We ran DFT (LDA) on NiRu2 (Immm) and found that its electronic DOS in a window of about ±0.2 eV centered on the Fermi energy is 0.927 states/eV per atom and its mean Fermi velocity ⟨v_F⟩ is 3.943 10⁵ m/s.